C6H8MnO4S2 in P21212; r²SCAN+rVV10; root mean square displacement (RMSD) of C along the crystallographic a axis at 298 K 0.156 Å; b-axis RMS displacement of C at 298 K 0.125 Å; root-mean-square displacement of carbon along the c axis at 298 K 0.124 Å; root mean square displacement (RMSD) of O along the crystallographic a axis at 298 K 0.166 Å; b-axis RMS displacement of O at 298 K 0.126 Å; root-mean-square displacement of oxygen along the c axis at 298 K 0.144 Å
Rb2Pt(IO3)6 in R-3, at 600 K; r2SCAN; wavenumber below which modes carry 50% of the heat in a polycrystal with 100 nm grains 37 cm-1; wavenumber below which modes carry 90% of the heat in a polycrystal with 100 nm grains 182 cm-1